{"formula": "Zr5Sb3S", "sg": "P63/mcm, No. 193", "case": "dilute Al dopant", "xc": "r2SCAN", "remark": "it replaces Sb; with a chemical potential of -0.97 eV for the replaced atom", "heat of solution from its element [eV]": -0.62}
{"formula": "B2 RhAl", "sg": "Pm-3m", "case": "dilute Sn solute", "xc": "r2SCAN", "remark": "it replaces Al; with a chemical potential of -2.33 eV for the replaced atom", "heat of solution from its element [eV]": 0.13}
{"formula": "AlB2-type YB2", "sg": "P6/mmm", "case": "dilute P solute", "xc": "r2SCAN", "remark": "it replaces B; with a chemical potential of -0.94 eV for the replaced atom", "heat of solution from its element [eV]": -2.30}
{"formula": "YbPdIn2", "sg": "Cmcm, No. 63", "case": "dilute Cu dopant", "xc": "r2SCAN", "remark": "it replaces Pd; with a chemical potential of -1.17 eV for the replaced atom", "heat of solution from its element [eV]": 0.06}
{"formula": "PrRhIn5", "sg": "P4/mmm, No. 123", "case": "dilute Cr dopant", "xc": "r2SCAN", "remark": "it replaces Rh; with a chemical potential of -1.67 eV for the replaced atom", "heat of solution from its element [eV]": 0.38}
{"formula": "Zr3AlN", "sg": "Cmcm, No. 63", "case": "dilute As dopant", "xc": "r2SCAN", "remark": "it replaces Al; with a chemical potential of -1.34 eV for the replaced atom", "heat of solution from its element [eV]": -2.99}
{"formula": "yuanjiangite (AuSn)", "case": "dilute Ni dopant", "xc": "r2SCAN", "remark": "it replaces Au; with a chemical potential of -0.21 eV for the replaced atom", "heat of solution from its element [eV]": -0.24}
{"formula": "Ce2PtIn8", "sg": "P4/mmm", "case": "dilute Cu solute", "xc": "r2SCAN", "remark": "it replaces Pt; with a chemical potential of -2.02 eV for the replaced atom", "heat of solution from its element [eV]": -0.14}
{"formula": "B2 FeRh", "sg": "Pm-3m, No. 221", "case": "dilute Pd dopant", "xc": "r2SCAN", "remark": "it replaces Fe; with a chemical potential of -0.46 eV for the replaced atom", "heat of solution from its element [eV]": -0.06}
{"formula": "beta-Mn-type Mo3Al2C", "case": "dilute Au dopant", "xc": "r2SCAN", "remark": "it replaces Al; with a chemical potential of -0.44 eV for the replaced atom", "heat of solution from its element [eV]": -0.63}
{"formula": "epsilon-Ti2N", "sg": "P42/mnm, No. 136", "case": "dilute Si dopant", "xc": "r2SCAN", "remark": "it replaces N; with a chemical potential of -4.37 eV for the replaced atom", "heat of solution from its element [eV]": 1.00}
{"formula": "Ni3Ti-type TiPd3", "case": "dilute Al dopant", "xc": "r2SCAN", "remark": "it replaces Ti; with a chemical potential of -2.16 eV for the replaced atom", "heat of solution from its element [eV]": -2.47}
{"formula": "B2 FeCo", "case": "dilute Al dopant", "xc": "r2SCAN", "remark": "it replaces Fe; with a chemical potential of -0.43 eV for the replaced atom", "heat of solution from its element [eV]": -1.13}
{"formula": "AlB2-type TiB2", "sg": "P6/mmm, No. 191", "case": "dilute Al dopant", "xc": "r2SCAN", "remark": "it replaces Ti; with a chemical potential of -3.35 eV for the replaced atom", "heat of solution from its element [eV]": 0.09}
{"formula": "C49 HfSi2", "sg": "Cmcm, No. 63", "case": "dilute P dopant", "xc": "r2SCAN", "remark": "it replaces Si; with a chemical potential of 0.0 eV for the replaced atom", "heat of solution from its element [eV]": 0.02}
{"formula": "tetragonal WSi2", "sg": "I4/mmm, No. 139", "case": "dilute Ge dopant", "xc": "r2SCAN", "remark": "it replaces Si; with a chemical potential of -0.46 eV for the replaced atom", "heat of solution from its element [eV]": 0.35}
{"formula": "Nb3Al2C", "sg": "P4132, No. 213", "case": "dilute O_C", "xc": "r2SCAN", "remark": "with a chemical potential of -1.48 eV for the replaced atom", "heat of solution from its element [eV]": -4.29}
{"formula": "HfMn6Ge6", "sg": "P6/mmm, No. 191", "case": "dilute S dopant", "xc": "r2SCAN", "remark": "it replaces Ge; with a chemical potential of 0.0 eV for the replaced atom", "heat of solution from its element [eV]": -0.04}
{"formula": "Ir", "case": "dilute V dopant", "xc": "r2SCAN", "remark": "it replaces Ir", "heat of solution from its element [eV]": -2.07, "heat of solution at saturation [eV]": 0.14, "change of volume [Å³ per solute atom]": -1.5}
{"formula": "Zr4CuP", "sg": "P4/mcc, No. 124", "case": "dilute Si dopant", "xc": "r2SCAN", "remark": "it replaces P; with a chemical potential of -3.6 eV for the replaced atom", "heat of solution from its element [eV]": -2.72}
{"formula": "ScGe", "sg": "Cmcm, No. 63", "case": "dilute Te dopant", "xc": "r2SCAN", "remark": "it replaces Ge; with a chemical potential of -0.61 eV for the replaced atom", "heat of solution from its element [eV]": -0.14}
{"formula": "Ti7NbN8", "sg": "Fm-3m", "case": "dilute Al solute", "xc": "r2SCAN", "remark": "it replaces Nb; with a chemical potential of -1.65 eV for the replaced atom", "heat of solution from its element [eV]": -1.78}
{"formula": "Cr", "sg": "Im-3m, No. 229", "case": "dilute Pt dopant", "xc": "r2SCAN", "remark": "it replaces Cr", "heat of solution from its element [eV]": -0.28, "heat of solution at saturation [eV]": 0.68, "change of volume [Å³ per solute atom]": 7.1, "solute moment [μB]": 0.4}
{"formula": "W", "case": "dilute Mn dopant", "xc": "r2SCAN", "remark": "it replaces W", "heat of solution from its element [eV]": 0.58, "heat of solution at saturation [eV]": 0.58, "change of volume [Å³ per solute atom]": -2.2, "solute moment [μB]": 3.3}